Ti$_8$O$_5$N$_3$F$_8$ (P4/mmm, #123); DFT-PBEsol; net magnetization: 0.00 μ_B/atom
ordered Pb$_2$Hf$_{0.5}$Ti$_{0.5}$O$_4$ (P$\bar{4}$b2, #117); hybrid DFT (HSE06); net magnetization: 0.00 μ_B/atom
Pt5BeSi2 (P4/nmm); DFT (r2SCAN); net magnetization: 0.00 μ_B/atom
CaZn9Si2 (I41/amd); DFT (r2SCAN); net magnetization: 0.00 μ_B/atom
La$_3$Bi$_2$Te (Immm, #71); DFT (r2SCAN); net magnetization: 0.00 μ_B/atom
CaTaN$_2$ (P6$_3$/mmc, #194); DFT (r2SCAN) (remark: the magnetic order is undecided); net magnetization: 0.15 μ_B/atom
rhombohedral Ra6TmAcB6O18 (No. 148); PBE0 (remark: 4f moments left out); net magnetization: 0.00 μ_B/atom
KNa$_4$Ca$_4$(AsO$_4$)$_4$F (P1, #1); DFT (r2SCAN); net magnetization: 0.00 μ_B/atom
Li$_3$Mn$_3$Ge$_2$ (P$\bar{4}$m2, #115); DFT (r2SCAN); net magnetization: 0.00 μ_B/atom
TiTeCl$_3$F$_5$ (Cm, #8); r2SCAN+D3; net magnetization: 0.00 μ_B/atom
Ga$_4$Al$_3$Ge$_{14}$P$_7$ (Pmm2, #25); DFT (r2SCAN); net magnetization: 0.00 μ_B/atom
Na$_2$PtH$_4$ (I4/mmm, #139); DFT (r2SCAN); net magnetization: 0.00 μ_B/atom
PtBe2 (I4/mmm); DFT (r2SCAN); net magnetization: 0.00 μ_B/atom
ErTaRu2 (Fm-3m); DFT (r2SCAN) (remark: 4f moments left out); net magnetization: 0.00 μ_B/atom
CdZn5Se3S3 (Pmm2); hybrid DFT (HSE06); net magnetization: 0.00 μ_B/atom
ZnAl2HfN4 (Pmn21); DFT (r2SCAN); net magnetization: 0.00 μ_B/atom
SrScO(BO$_3$) (Pnma, #62); hybrid DFT (HSE06); net magnetization: 0.00 μ_B/atom
ordered LuI$_{2.5}$Cl$_{0.5}$ (C2, #5); DFT (r2SCAN); net magnetization: 0.00 μ_B/atom
alpha-Cu$_3$V$_2$O$_8$; r2SCAN+U; net magnetization: 0.00 μ_B/atom
Sc$_3$Os$_3$BeGe$_2$ (P$\bar{6}$2m, #189); DFT (r2SCAN); net magnetization: 0.00 μ_B/atom
CdP2 (Cmc21); r2SCAN+rVV10; net magnetization: 0.00 μ_B/atom
Y$_4$GaSe$_3$ (Cmcm, #63); DFT (r2SCAN); net magnetization: 0.00 μ_B/atom
CaAg5Cd (I-4m2); DFT-PBEsol; net magnetization: 0.00 μ_B/atom
ordered Sr$_{2.5}$Ca$_{0.5}$As$_2$ (Fdd2, #43); r2SCAN+rVV10; net magnetization: 0.00 μ_B/atom